Q: What does DFT-LDA give for Cd substituting for Ti in alpha-TiCl3 (R-3) (25% Cd)?
A: The M<sub>tot</sub> per cell is 2.091 μ_B and the largest local magnetic moment (spin contribution) is 0.786 μ_B.

Task: estimate the GGA-PBEsol result for a palladium substitutional on platinum in tetragonal RuPt (P4/mmm) (under -1.6% of biaxial strain in the (001) plane, 6.25% Pd) (remark: doubtful: the k-mesh, or the interpolation on it, may be too coarse).
Answer: c lattice constant 3.930 Å, average bond length at the dopant site (12 nearest neighbors) 2.699 Å and relative variation of the volume per atom -0.154 %

Q: What does r2SCAN meta-GGA give for a neutral Pd vacancy (site 2 of 2) in PtPd3Ni2Si3 (Amm2) (36-atom cell, from the pure elements) (remark: doubtful: it includes the strain energy of another functional's geometry)?
A: The energy of formation is 1.60 eV.

Q: What does r2SCAN meta-GGA give for a lead substitutional on aluminum (4-fold site) in hexagonal ScAl<sub>3</sub>C<sub>3</sub> (P6<sub>3</sub>/mmc) (1 in 24)?
A: The energy of substitution is 4.40 eV.